First-principles data

[r2SCAN] Be2CdZnSe2S2 (C2): formation energy = -0.90 eV/atom
[r²SCAN+SOC] Mg₂ScSn (P4/mmm), +1.2% (001) biaxial strain: D(E) averaged from about 0.2 eV below to about 0.2 eV above EF = 0.357 states/eV per atom, average vF = 6.641 10⁵ m/s, strain-induced change in total energy = 2.771 meV/atom, average in-plane normal stress (+ tensile, − compressive) = 1.678 GPa